Calculated properties

Task: estimate the r²SCAN+rVV10 result for a single NO molecule on a suspended h-BN monolayer with a two-ring decavacancy whose 8 edge atoms are each saturated by a single H (the relaxed defect's two sides differ, and one is called the upper, in its physisorption well on the way out below).
Answer: r_NO of the molecule 1.157 angstrom, maximum atomic displacement in the sheet 0.16 angstrom and net spin magnetic moment μ$_{s}$ 1 Bohr magnetons